Calculated properties

DFT-r2SCAN predicts that Se_I in RbKBrI (P4/mmm) (1 in 8) has a substitutional energy of 2.44 eV.
DFT-HSE06 predicts that Hf_Zr in Zr2PdAl (P4/mmm) (1 in 16) has a substitutional energy of 0.16 eV.
DFT-PBEsol predicts that P_As in Sr2Ru2As2N (C2/m) (1 in 8) has a substitutional energy of -0.44 eV.
DFT-r2SCAN predicts that Ti_V (site 2 of 3) in V2Se3 (Cm) (1 in 12) (remark: doubtful: the cells may be in different spin or electronic states, so their differences needn't come from the stated change) has a substitutional energy of -5.99 eV.
PET-OMat-S (machine-learned potential) predicts that Bi_Sn (5-fold site) in ZrSnS2Se2 (Cm) (1 in 4) has a substitutional energy of 0.54 eV.
DFT-HSE06 predicts that W_V in CaV2O6 (C2/m) (1 in 6) (remark: doubtful: it includes the strain energy of another functional's geometry) has a substitutional energy of 1.86 eV.
DFT-r2SCAN predicts that Y_Nb in B-Nb2O5 (C2/c) (1 in 8) has a substitutional energy of 3.20 eV.
DFT-HSE06 gives Mg_Ag in Ba5Ag (P4/mmm) (1 in 4) a substitutional energy of 0.38 eV.
DFT-HSE06 predicts that Y substituting for Ba in BaLaTi2O6 (P4/mmm) (1 in 4) has a substitutional energy of 1.14 eV.
DFT-PBEsol predicts that Mn_Ir in La2IrPd (Fm-3m) (1 in 8) has a substitutional energy of 2.17 eV.
DFT-HSE06 gives Se substituting for P in YNiP2 (I-4m2) (1 in 18) a substitutional energy of 0.13 eV.
r2SCAN+SOC predicts that Si substituting for As in Ba2Ag2AsSb (P-6m2) (1 in 4) has a substitutional energy of 1.79 eV.
mBEEF gives Pt_Ir in MgIrP (P2_1/c) (1 in 8) a substitutional energy of -0.09 eV.
PET-OMat-S (machine-learned potential) predicts that Hg_Ga (3-fold site) in SrGa6 (P4/mmm) (1 in 24) has a substitutional energy of 0.21 eV.
DFT-HSE06 gives Al_Mg (12-fold site) in Mg8LaZn4 (C2/m) (1 in 16) (remark: doubtful: it includes the strain energy of another functional's geometry) a substitutional energy of -0.13 eV.
LAK predicts that Ag substituting for Ge (site 2 of 2) in ScGe2BiSe5 (P3m1) (1 in 8) (remark: doubtful: it includes the strain energy of another functional's geometry) has a substitutional energy of -0.07 eV.
DFT-HSE06 predicts that Ti_Sc in YSc2InN (P2/m) (1 in 12) (remark: doubtful: it includes the strain energy of another functional's geometry) has a substitutional energy of 1.05 eV.
DFT-HSE06 predicts that Sn_Pb in Na2Pb2S3 (P-1) (1 in 10) (remark: doubtful: it includes the strain energy of another functional's geometry) has a substitutional energy of 0.30 eV.
r2SCAN+D3(BJ)-ATM predicts that I_Te (next to 1 Cd, 1 Hg and 2 Mg) in Mg2CdHgTe4 (Amm2) (1 in 16) has a substitutional energy of 0.48 eV.
MACE-MPA-0+D3(BJ) (machine-learned potential) gives B_Si in Zn2SiO5 (Imm2) (1 in 4) a substitutional energy of 2.53 eV.
DFT-PBEsol gives Al_Ga in Mn2ZnGa (P4/mmm) (1 in 8) a substitutional energy of -0.06 eV.
r2SCAN+D3(BJ)+SOC gives Bi_Sn in a sheet of ZrSnS4 (1 in 6) (remark: doubtful: it includes the strain energy of another functional's geometry) a substitutional energy of 1.49 eV.
DFT-HSE06 predicts that S_O (site 3 of 5) in Lu2TiSiO7 (Cm) (1 in 21) (remark: doubtful: it includes the strain energy of another functional's geometry) has a substitutional energy of 3.84 eV.
DFT (LDA) gives Zr_Nb (3-fold site) in hexagonal perovskite Ba5Nb4O15 (1 in 4) (remark: doubtful: it includes the strain energy of another functional's geometry) a substitutional energy of 1.34 eV.